DFT results

PBEsol on HSE06 geometries run on cassiterite (SnO₂), Sn-site Cr, charge 0, spin 1, about D2h symmetry, nucleus: O with 3 Sn at 2.05 to 2.06 Å, 3.63 Å from the atom with the most spin, mean of 4 alike finished: Fermi contact hyperfine coupling a_iso of ¹⁷O = -0.29 MHz, A_dip(¹⁷O) (A∥ = A_iso + 2A_dip) = -0.11 MHz, oxygen-17 quadrupole coupling constant (QCC) = 6.60 MHz, net spin within the atom's Voronoi cell = 0.000 electrons